HSE06 on r2SCAN geometries run on low-density amorphous structure of InGaZnO4 at 5.24 grams per cubic centimetre, O atom (bonded to 3 In and 1 Ga at 2.06 to 2.30 Å), pristine, quenched model 5 (remark: such values missed their lab check; a learned potential made the glass) finished: electric quadrupole coupling constant C_Q of the O-17 nucleus = 2.65 MHz